compound & symmetry & method & result \\
\hline
HfFeAg4 & F-43m & SevenNet-0 (machine-learned potential) & Poisson's ratio νH in the Hill approximation 0.402; polycrystalline longitudinal elastic wave velocity vl 4.141 km s⁻¹; transverse sound velocity vt of the polycrystalline aggregate 1.674 km s⁻¹; Debye temperature derived from elastic moduli 214.3 K \\
InAu2Sb & Amm2 & DFT-LDA & near-Fermi-level density of states (DOS, window half-width ≈ 0.4 eV) 0.391 states/eV per atom \\